| Formula | Space group | System | Theory | Result | measured |
|---|---|---|---|---|---|
| ordered Sr$_{0.25}$Ca$_{0.75}$Se | No. 221 | - | DFT (PBEsol) | average ε$_∞$ 5.742; n$_{avg}$ (long-wavelength limit, mean over directions) 2.396; linear birefringence (e-ray index minus o-ray index) 0.000 | - |
| HfN$_2$W | No. 143 | - | DFT (LDA) | electronic density of states near the Fermi level (within about 0.4 eV) 0.157 states/eV per atom | - |
| δ-WN | P-6m2 | (11-20) surface, 8.5 Å film | DFT (PBEsol) | mean nearest-neighbor separation 2.122 angstrom; extent of the slab's atomic coordinates along the surface normal 6.989 angstrom; closest atom–atom distance 2.084 angstrom | - |
| CN$_3$Zr$_4$(010) | No. 12 | 8.1 Å thick | DFT (PBEsol) | work function φ 2.85 eV | - |
| BeNi | Pm-3m | - | DFT (PBEsol) | ΔH$_f$ -0.49 eV/atom | - |
| tantala(010) | No. 65 | 19.7 Å thick | HSE06@PBE | electron affinity (EA) 4.05 eV | Ta2O5 (phase not stated): electron affinity 3.3 eV |
| ordered Sn$_{0.25}$Si$_{0.75}$(11-20) | No. 160 | H-terminated 4.1 Å slab | HSE06@PBE | electron affinity (EA) 2.78 eV | - |
| ordered In$_{0.5}$Al$_{0.5}$MnGe | No. 99 | Si$_{\mathrm{Ge}}$ (next to 1 Al, 4 In and 4 Mn), 25% Si substitution | MS2 | electronic density of states near the Fermi level (within about 0.4 eV) 0.287 states/eV per atom; spin polarisation in the vicinity of the Fermi level -8.78 %; net spin magnetization integrated over the cell 7.519 μ_B; highest spin magnetic moment among all atomic sites 1.904 μ_B | - |
| rock-salt hafnium carbide(001) | - | 9.2 Å thick | vdW-DF2 | electronic density of states near the Fermi level (within about 0.2 eV) 0.157 states/eV per atom | - |
| LaLiSb$_2$ | No. 129 | - | DFT (PBEsol) | a 4.341 angstrom; lattice constant c 10.87 angstrom; density 6.314 g/cm^3; mean nearest-neighbor separation 2.976 angstrom; closest atom–atom distance 2.786 angstrom | - |
| alpha-bismuth(III) selenide | - | 2D sheet, 3 monolayers | optB88-vdW | ionization potential 5.75 eV | - |
| Cu2Bi2Al2S3Cl8 | P63/m | sheet, 1 layer | PET-OMat-S+D3(BJ) (machine-learned potential) | energy of cleavage 0.24 J m⁻² | - |